compound & space group & system & functional & remark & result \\
\hline
hexagonal lanthanum(III) oxide & - & Fe$_\text{La}$, lowest-energy configuration for each charge state & DFT-HSE06 & the supercell may bias an open shell's anisotropy; not checked against measurements & strain derivative of the formation energy in charge state 0 under tensile biaxial strain in the (001) plane 160 meV/%; strain derivative of the defect formation energy for uniaxial stress along [100] (tensile strain positive), charge state 0, minimum over defect orientations 26 meV/%; rate of change of the formation energy with uniaxial-stress tensile strain along [100], q = 0, highest value over orientations 28 meV/% \\
4H-carborundum & - & v$_\text{Si}$–C$_\text{Si}$ complex, 4H polytype, charge -1, spin 3/2, on the hexagonal site of Si and the quasi-cubic site of Si, about Cs symmetry, nucleus: Si with 4 C at 1.82 to 1.90 Å, 3.79 Å from the atom with the most spin, mean of 2 alike & r2SCAN on HSE06 geometries & the isotropic part lacks core polarization & ²⁹Si isotropic hyperfine coupling constant 9.68 MHz; anisotropic part b of the silicon-29 hyperfine interaction (where A∥ = a + 2b) -0.20 MHz \\
D024 ZrPd$_{3}$ & - & r2SCAN-relaxed structure & DFT-r2SCAN & - & resistivity–mean free path product for transport along a, constant-λ approximation 41.5 ×10⁻¹⁶ Ω m²; (ρ₀λ)_c, constant mean free path 24.7 ×10⁻¹⁶ Ω m²; ρλ product (constant mean free path, from the direction-averaged conductivity) 33.8 ×10⁻¹⁶ Ω m² \\
Rh (metallic rhodium) & #225 & Cl$_\text{i}$ & DFT-r2SCAN & not checked against measurements & formation energy relative to the most stable Cl site 2.42 eV \\
the gas-phase reaction SiMeCl3 → SiMeCl2 + Cl & - & - & a collision-limit estimate on r2SCAN-D4//PBE0-D3(BJ) & not checked against measurements & upper limit of log10 k∞ (k∞ in s⁻¹) at 200 °C -32.6; upper limit of log10 k∞ (k∞ in s⁻¹) at 300 °C -23.8; upper limit of log10 k∞ (k∞ in s⁻¹) at 400 °C -17.7 \\
amorphous In-Ga-Zn-O (In:Ga:Zn = 1:2:1) & - & O atom (bonded to 2 In and 2 Ga at 1.84 to 2.28 Å), defect-free, melt-quenched sample 1 & HSE06 on r2SCAN geometries & such values missed their lab check; a learned potential made the glass & ¹⁷O quadrupole coupling constant (C_Q) -1.95 MHz \\
CoSi$_{2}$ (cobalt disilicide) & #225 & free-standing (111) slab, 1.23 nm thick,, 12-atomic-layer slab, Si-terminated on both sides, unrelaxed spacing of 0.77 Å to the subsurface Co layer, ordered Cl adlayer of 8.2 atoms/nm² on the top surface & PBEsol on rescaled r2SCAN geometries & not checked against measurements & adsorption energy per Cl atom relative to ½ Cl$_{2}$ (negative = bound, no ZPE) -1.82 eV \\
amorphous HfO$_{2}$ with 6.7 OH/nm² & - & reaction [C4H9S]* + HfI4 → I* + [C4H9S]HfI3 at a full inhibitor layer of butanethiol (bound by BuSH + OH* → C4H9S* + H2O; 3.3 per nm²), 1.19 nm² periodic slab, gas held at 10 Pa & transition-state theory on ωB97M-V//r2SCAN+rVV10 & not checked against measurements; in the adsorbed product the ligand only bridges to the surface; one patch of a glass that a learned potential made; with estimated vibrations & E$_{a}$,des of the gaseous product at 250 °C (Arrhenius) 1.11 eV; common logarithm of k$_{des}$ in s⁻¹ for the volatile product at 250 °C 9.9 \\
face-centered cubic platinum & - & Be$_\text{Pt}$ & RPBE & the same calculation in PBEsol missed its lab check & isotropic elastic dipole (positive for lattice expansion) -7.9 eV \\
protonolysis reaction WF$_{6}$ + (CH$_{3}$)$_{3}$CNH$_{2}$ → W((CH$_{3}$)$_{3}$CNH)F$_{5}$ + HF in the gas phase & - & - & transition-state theory with Eckart tunneling on ωB97M-V//ωB97X-D3(BJ) & this method missed its lab check on rates & log₁₀ reaction probability per collision (100 °C, high-pressure limit) -18.7; log₁₀ reaction probability per collision (200 °C, high-pressure limit) -16.0; log₁₀ reaction probability per collision (300 °C, high-pressure limit) -14.2; log₁₀ reaction probability per collision (400 °C, high-pressure limit) -13.0 \\
hexagonal Laves phase ReBe$_{2}$ & - & - & DFT-HSE06 & not checked against measurements & areal ballistic conductance for transport normal to the (0001) plane 0.876 ×10¹⁵ S/m²; areal ballistic conductance for transport normal to the (10$\bar{1}$0) plane 0.715 ×10¹⁵ S/m²; areal ballistic conductance for transport normal to the (11$\bar{2}$0) plane 0.716 ×10¹⁵ S/m²; areal ballistic conductance for transport normal to the (10$\bar{1}$1) plane 0.773 ×10¹⁵ S/m²; orientation-averaged ballistic conductance per unit area 0.791 ×10¹⁵ S/m² \\
amorphous In-Ga-Zn oxide (In:Ga:Zn = 1:3:6) & - & O atom (bonded to 1 Ga and 3 Zn; 3.47 Å from the defect) at an O vacancy holding one H (charge +1; as H on metal; the missing O was bonded to 1 In, 1 Ga and 2 Zn; nearest metals Ga at 1.9 Å, Zn at 2.0 Å, Zn at 2.4 Å, In at 2.8 Å and Zn at 3.6 Å) & DFT-r2SCAN & not checked against measurements; a learned potential made the glass; without the cell's charged background, about 0.2 eV higher per unit of positive charge; with the core hole its sign may differ & initial-state O 1s core-level binding energy shift relative to the O average in the defect-free film 0.69 eV; defect-induced initial-state shift in the O 1s binding energy of the same atom 0.14 eV \\
anatase-type TiO$_{2}$ containing 1 oxygen vacancy and 2 Ti-site Ga for every 8 formula units & - & lowest in energy of the arrangements tried, relaxed to σ$_{ij}$ = 0, C2/m space group, ideal anatase frame with a ≤ b, one domain, fixed-strain response at 0 K & r2SCAN+rVV10 with PBEsol's Born charges and ε∞ & this method missed its lab check; the anatase cell is probably only metastable & avg. static dielectric constant κ 21.0; ε$_{a}$(0) 20.8; zero-frequency dielectric constant for E ∥ b 24.3; static permittivity ε$_{c}$ 18.1 \\
the reaction HCHO* → CH2* + O* on Si-terminated Mo5Si3(110) & - & - & optB88-vdW//rev-vdW-DF2 & not checked against measurements & reaction energy E$_{rxn}$, non-interacting separate adsorbates -1.00 eV \\
SiBr$_{2}$Cl$_{2}$ on tetragonal WSi$_{2}$(112) with Si termination & - & - & rev-vdW-DF2 & - & maximum Cl–Si bond distance in the adsorbate 2.05 angstrom; Si–Br bond distance in the adsorbate 2.21 angstrom \\
reaction Ti(CH3CH(CH3)O)3N* + H* → Ti(CH3CH(CH3)O)2N* + CH3CH(CH3)OH* on N/Ti-terminated TiN(100) & - & - & harmonic transition-state theory on RPBE//rev-vdW-DF2 & the saddle is only one stage's, and another may be higher; DFT didn't follow the whole path & log10 of the forward rate constant in s⁻¹ at 200 °C, per site at unit coverages 0.8; log10 of the forward rate constant in s⁻¹ at 300 °C, per site at unit coverages 2.9; log10 of the forward rate constant in s⁻¹ at 400 °C, per site at unit coverages 4.4; lg(k$_{rev}$/s⁻¹) at 300 °C, site-normalised, unit coverages 6.4 \\
m-phase Hf$_{0.5}$Zr$_{0.5}$O$_{2}$ (P21/c) with a germanium content of 6.25% of all cations & - & in-plane lattice fixed to the polar phase's (001) plane at +3% biaxial strain, most stable orientation of this phase, one Hf$_{15}$Zr$_{15}$Ge$_{2}$O$_{64}$ special quasirandom structure & r2SCAN+rVV10 & - & effective coordination number of germanium 5.1; average bond length l$_{av}$ of Ge 1.904 angstrom; effective coordination number of hafnium 6.4; average bond length l$_{av}$ of Hf 2.125 angstrom; effective coordination number of zirconium 6.4; average bond length l$_{av}$ of Zr 2.135 angstrom \\
Hf$_{0.5}$Zr$_{0.5}$O$_{2}$ in the tetragonal P42/nmc structure with La replacing 6.25% of the cations, charge-balanced by vacancies on 1.56% of the O sites & - & in-plane lattice fixed to the polar phase's (001) plane at -2% biaxial strain, most stable orientation of this phase, one Hf$_{15}$Zr$_{15}$La$_{2}$O$_{63}$ special quasirandom structure & HSE06 on r2SCAN+rVV10 geometries & the same calculation in r2SCAN+rVV10 missed its lab check & energy relative to the polar orthorhombic Pca2_1 film 16.1 meV per formula unit \\
single Cu adatom at a B-type step on Cu(111) with Sn in every other edge site & - & - & transition-state theory on PBEsol with r2SCAN+rVV10's prefactor & the same calculation in r2SCAN+rVV10 missed its lab check on barriers; the adatom is metastable, as it's lower once it enters or rearranges the surface; the added element's arrangement is assumed; the prefactor is assumed, and may be tenfold off; only a scale, as the barrier is under 3 kT & push-out rate per path for descending the step at 25 °C 1.6e+11 s⁻¹; push-out rate per path for descending the step at 100 °C 2.6e+11 s⁻¹; push-out rate per path for descending the step at 250 °C 4.7e+11 s⁻¹; push-out rate per path for descending the step at 400 °C 6.5e+11 s⁻¹ \\
a-InGaZnO$_{4}$ & - & O atom (bonded to 1 In and 2 Ga; 3.98 Å from the defect) at interstitial H (charge -1; as H on metal; nearest metals Ga at 1.7 Å, Zn at 1.7 Å, Ga at 3.0 Å, In at 3.3 Å and Ga at 3.4 Å) & DFT-r2SCAN & not checked against measurements; a learned potential made the glass; the structure isn't a minimum in HSE06; usually not the lowest form at this charge; without the cell's charged background, about 0.2 eV higher per unit of positive charge; with the core hole its sign may differ & initial-state O 1s core-level binding energy shift relative to the O average in the defect-free film -0.07 eV; defect-induced initial-state shift in the O 1s binding energy of the same atom -0.32 eV \\
cubic indium sesquioxide & - & N$_\text{O}$, best-case growth conditions for incorporation, μ_N = -1.03 eV and μ_O = -3.07 eV with the elemental standard states as zero & r2SCAN with HSE06 band edges & not checked against measurements & E$_{f}$(q = +3, E$_{F}$ = E$_{VBM}$) -0.96 eV; E$_{f}$(q = +2, E$_{F}$ = E$_{VBM}$) 0.16 eV; E$_{f}$(q = 0, E$_{F}$ = E$_{VBM}$) 2.88 eV; E$_{f}$(q = -1, E$_{F}$ = E$_{VBM}$) 4.92 eV \\
gas-phase reaction WF6 + SiH4 → WHF5 + SiH3F & - & - & PBE0-D3(BJ) & not checked against measurements & 298 K reaction enthalpy 45.6 kJ/mol; reaction entropy ΔS$_{r}$ (298 K, 1 bar) 38 J/(mol K) \\
anatase polymorph of TiO$_{2}$ doped substitutionally with 1 Gd (for Ti) and interstitially with 1 H per 8 formula units & - & energetically most favorable arrangement found, stress-free cell (P1), referred to ideal anatase axes with a ≤ b, mechanically clamped single-domain response at 0 K & DFT-PBEsol & the same calculation in r2SCAN+rVV10 missed its lab check; the cell is polar, so this may be a frozen ferroelectric's response & dielectric constant along b between fields of ±1 MV/cm 63.6; field-induced polarization at 1 MV/cm along the b axis, for the stiffer field polarity 5.37 μC/cm2; energy-storage density W at E = 1 MV/cm (E ∥ b, stiffer polarity) 2.45 J/cm³; induced dipole moment per unit volume at 1 MV/cm along the dielectrically softer sense of b 5.71 μC/cm2; energy storage density at 1 MV/cm along b, in the softer direction 2.63 J/cm³ \\
He–Zr pair (neutral atoms, isolated) & - & lowest electronic state found, relative to the separated-atom limit & scalar-relativistic ωB97M-V & not checked against measurements & E$_{int}$ at R = 0.7 Å 75.35 eV; E$_{int}$ at R = 0.8 Å 48.09 eV; E$_{int}$ at R = 0.9 Å 31.54 eV; E$_{int}$ at R = 1 Å 20.87 eV; E$_{int}$ at R = 1.1 Å 13.75 eV; E$_{int}$ at R = 1.2 Å 8.963 eV \\
gaseous HCOF⁺ & - & doublet, cation of: formyl fluoride & ωB97X-D3(BJ) & - & zero-point energy 0.537 eV \\
amorphous In-Ga-Zn-O (In:Ga:Zn = 10:1:1) & - & In atom (bonded to 5 O; 3.61 Å from the defect) at interstitial H (charge +1; as a hydroxyl; nearest metals In at 2.6 Å, In at 2.7 Å, In at 2.7 Å, Ga at 2.9 Å and In at 3.0 Å) & LAK on r2SCAN geometries & such values missed their lab check, which had only other elements; a learned potential made the glass & ¹¹⁵In quadrupole coupling C_Q (eQV_zz/h) 227 MHz \\
cyclo[CH(SiCl$_{3}$)CHCHCHCH]* → (Cp)* + SiCl$_{3}$* on RhSi(011) (Si termination, structure type MnP, b < a < c) & - & - & optB88-vdW//rev-vdW-DF2 & the same calculation in rev-vdW-DF2 missed its lab check & E$_{TS}$ − E$_{IS}$, with the adsorbed reactant as initial state 1.54 eV; transition-state energy relative to the gas-phase reactant -0.22 eV \\
gas-phase reaction e + PHCl → PCl + H⁺ + 2e & - & - & B2GP-PLYP-D3(BJ)//ωB97X-D3(BJ) & not checked against measurements & thermochemical threshold E$_{th}$(0 K) 16.53 eV \\
α-AlF$_{3}$(01$\bar{1}$2) (CN = 5 site) & - & simulation cell with a 1.92 nm² cross-section parallel to the surface & r2SCAN+rVV10 & - & energy of the slab's highest occupied electronic state, with the vacuum level at zero -10.18 eV; conduction band edge position of the slab vs. vacuum -3.42 eV \\
gaseous RuOCl4⁻ & - & doublet, anion of: tetrachlorooxoruthenium & ωB97X-D3(BJ) & - & lowest Hirshfeld atomic spin density among the Cl atoms -0.01; highest chlorine atomic spin population (Hirshfeld) 0.03 \\
3R-indium(II) selenide & - & F$_\text{i}$, chemical potentials referenced to the elemental phases & r2SCAN+rVV10 with HSE06 band edges & a lower state may be missing; not checked against measurements & midgap formation energy -3.19 eV; energetically most favorable charge state, Fermi level halfway between VBM and CBM -1 e \\
gas-phase reaction e + InHI$_{2}$ → InI$_{2}$ + H⁺ + 2e & - & - & r2SCAN-D4//ωB97X-D3(BJ) & not checked against measurements & thermochemical threshold E$_{th}$(0 K) 16.17 eV \\